crystal	space group	functional	EST (hole) [eV]	depth of the hole polaron level [eV]
potassium beryllium hydride K2BeH4	Pnma	DFT (r2SCAN)	1.13	3.53